Calculated properties

We ran r2SCAN+rVV10 on CsSe2Sm in R-3m, No. 166 and found that its mass density is 5.49 g/cc and its energy above the lowest-energy combination of other phases is -95 meV atom⁻¹.
We ran r²SCAN on delta-NbNi3 and found that its mass density is 9.28 g/cc, its energy above the lowest-energy combination of other phases is -79 meV atom⁻¹, its crystal binding energy relative to isolated atoms is 5.38 eV per atom and its Fermi-level density of states is 0.63 per eV per atom.
We ran r²SCAN on chalcopyrite-type LiN2P and found that its mass density is 2.95 g/cc and its crystal binding energy relative to isolated atoms is 4.60 eV per atom.
We ran r2SCAN+D4 on ClSY in Pnma, No. 62 and found that its mass density is 3.64 g/cc.
When B2Ba3O12Ti3 in P-62m, No. 189 is calculated with r²SCAN, the mass density is 4.99 g/cc, the energy above the lowest-energy combination of other phases is 14 meV atom⁻¹ and the crystal binding energy relative to isolated atoms is 6.55 eV per atom.
We ran vdW-DF3-opt2 on As3ClGa4S in Pmn21, No. 31 and found that its mass density is 4.40 g/cc and its energy above the lowest-energy combination of other phases is 18 meV atom⁻¹.
When Au2Bi in Fd-3m, No. 227 is calculated with r²SCAN, the mass density is 15.49 g/cc, the energy above the lowest-energy combination of other phases is 21 meV atom⁻¹, the crystal binding energy relative to isolated atoms is 3.02 eV per atom and the Fermi-level density of states is 0.21 per eV per atom. As measured, it has a density of 15.6 g/cm³ (maldonite).
We ran r²SCAN on B4Cr4Zn in Immm, No. 71 and found that its mass density is 6.44 g/cc, its energy above the lowest-energy combination of other phases is 43 meV atom⁻¹, its crystal binding energy relative to isolated atoms is 4.80 eV per atom and its Fermi-level density of states is 0.32 per eV per atom.